First-principles data

gallium zinc oxide (amorphous, 1 Ga per 2 Zn), Zn atom (bonded to 4 O; 3.23 Å from the defect) at an O vacancy (charge +2; the missing O was bonded to 1 Ga and 2 Zn; nearest metals Zn at 2.0 Å, Ga at 2.0 Å, Zn at 2.2 Å, Ga at 3.2 Å and Zn at 3.2 Å) by r2SCAN meta-GGA (remark: not checked against measurements; a learned potential made the glass; includes a lasting rearrangement of the glass; without the cell's charged background, about 0.2 eV higher per unit of positive charge; with the core hole its sign may differ) -> initial-state contribution to the Zn 1s binding energy shift from the average over Zn atoms in the defect-free film -0.58 eV, Zn 1s binding energy shift in the initial-state approximation, relative to the same atom without the defect -0.13 eV
indium zinc oxide (amorphous, 2 In per 1 Zn), Zn atom (neighbours O at 1.91, 1.93, 1.96 and 2.18 Å; nearest metal Zn at 2.93 Å), pristine structure from quench run 5 by r2SCAN meta-GGA (remark: not checked against measurements; a learned potential made the glass) -> initial-state contribution to the Zn 1s binding energy shift from the average over Zn atoms in the defect-free film -0.06 eV
amorphous mixed oxide of indium, gallium and zinc in the atomic proportions 1:1:2, Zn atom (bonded to 4 O; 3.54 Å from the defect) at an O vacancy (charge 0; the missing O was bonded to 1 In and 2 Zn; nearest metals Zn at 1.9 Å, Zn at 2.0 Å, Ga at 2.7 Å, In at 2.7 Å and Zn at 3.5 Å) by r2SCAN meta-GGA (remark: not checked against measurements; a learned potential made the glass; with the core hole its sign may differ) -> initial-state contribution to the Zn 1s binding energy shift from the average over Zn atoms in the defect-free film -0.18 eV, Zn 1s binding energy shift in the initial-state approximation, relative to the same atom without the defect -0.47 eV
amorphous mixed oxide of indium, gallium and zinc in the atomic proportions 2:1:1, Zn atom (bonded to 4 O; to 5 O without the defect; 3.02 Å from the defect) at interstitial H (charge -1; as a hydroxyl; nearest metals Zn at 2.4 Å, Zn at 2.4 Å, Ga at 2.8 Å, In at 2.9 Å and Ga at 3.0 Å) by r2SCAN meta-GGA (remark: not checked against measurements; a learned potential made the glass; it may ionize in a larger cell; metals trap two of the electrons, and in HSE06 such forms are almost never as stable as charge +1; without the cell's charged background, about 0.2 eV higher per unit of positive charge; with the core hole its sign may differ) -> initial-state contribution to the Zn 1s binding energy shift from the average over Zn atoms in the defect-free film -0.20 eV, Zn 1s binding energy shift in the initial-state approximation, relative to the same atom without the defect 0.08 eV
amorphous mixed oxide of indium, gallium and zinc in the atomic proportions 3:1:1, Zn atom (bonded to 4 O; to 5 O without the defect; 2.59 Å from the defect) at an O vacancy (charge 0; the missing O was bonded to 2 In, 1 Ga and 1 Zn; nearest metals Ga at 1.4 Å, In at 2.0 Å, In at 2.2 Å, Zn at 2.6 Å and Ga at 3.2 Å) by r2SCAN meta-GGA (remark: not checked against measurements; a learned potential made the glass; it may ionize in a larger cell; with the core hole its sign may differ) -> initial-state contribution to the Zn 1s binding energy shift from the average over Zn atoms in the defect-free film 0.49 eV, Zn 1s binding energy shift in the initial-state approximation, relative to the same atom without the defect 0.20 eV
low-density non-crystalline InGaZnO4 (mass density 4.75 g/cm³), Zn atom (bonded to 4 O; 3.14 Å from the defect) at an O vacancy (charge 0; the missing O was bonded to 2 In and 1 Ga; nearest metals Ga at 1.4 Å, In at 2.0 Å, In at 2.0 Å, Ga at 3.1 Å and Zn at 3.1 Å) by r2SCAN meta-GGA (remark: not checked against measurements; a learned potential made the glass; with the core hole its sign may differ) -> initial-state contribution to the Zn 1s binding energy shift from the average over Zn atoms in the defect-free film -0.45 eV, Zn 1s binding energy shift in the initial-state approximation, relative to the same atom without the defect 0.19 eV
amorphous mixed oxide of indium, gallium and zinc in the atomic proportions 2:1:2, Zn atom (bonded to 4 O; to 5 O without the defect; 3.37 Å from the defect) at an O vacancy (charge +2; the missing O was bonded to 2 In, 1 Ga and 1 Zn; nearest metals Ga at 1.6 Å, Zn at 2.1 Å, In at 2.6 Å, In at 2.8 Å and Zn at 3.4 Å) by r2SCAN meta-GGA (remark: not checked against measurements; a learned potential made the glass; without the cell's charged background, about 0.2 eV higher per unit of positive charge; with the core hole its sign may differ) -> initial-state contribution to the Zn 1s binding energy shift from the average over Zn atoms in the defect-free film 0.31 eV, Zn 1s binding energy shift in the initial-state approximation, relative to the same atom without the defect 0.61 eV
indium zinc oxide (amorphous, 1 In per 5 Zn), Zn atom (bonded to 4 O; 3.37 Å from the defect) at interstitial H (charge -1; as a hydroxyl; nearest metals Zn at 2.4 Å, Zn at 2.4 Å, Zn at 2.4 Å, Zn at 2.6 Å and Zn at 2.7 Å) by r2SCAN meta-GGA (remark: not checked against measurements; a learned potential made the glass; metals trap two of the electrons, and in HSE06 such forms are almost never as stable as charge +1; includes a lasting rearrangement of the glass; without the cell's charged background, about 0.2 eV higher per unit of positive charge; with the core hole its sign may differ) -> initial-state contribution to the Zn 1s binding energy shift from the average over Zn atoms in the defect-free film 0.02 eV, Zn 1s binding energy shift in the initial-state approximation, relative to the same atom without the defect 0.11 eV